{"formula": "In5AlAs6", "sg": "P3m1", "case": "neutral As-on-In antisite (site 5 of 5), 36-atom cell, from the pure elements", "xc": "PBEsol", "formation energy [eV]": 1.61}
{"formula": "MgCd5Te6", "sg": "R3, #146", "case": "neutral V_Te (site 1 of 4), 24-atom simulation cell, with respect to the elemental phases", "xc": "r2SCAN+D3(BJ)", "formation energy [eV]": 3.02}